orthorhombic MgIrCu in Imma by r2SCAN → Fermi-level DOS projected onto Ir 5d orbitals (per eV per Ir atom) 0.74, Fermi-level DOS projected onto Cu 3d orbitals (per eV per Cu atom) 0.18
orthorhombic CaCuZn4 in Pmma by r2SCAN → Fermi-level DOS projected onto Ca 3d orbitals (per eV per Ca atom) 0.60, Fermi-level DOS projected onto Cu 3d orbitals (per eV per Cu atom) 0.059, Fermi-level DOS projected onto Zn 3d orbitals (per eV per Zn atom) 0.007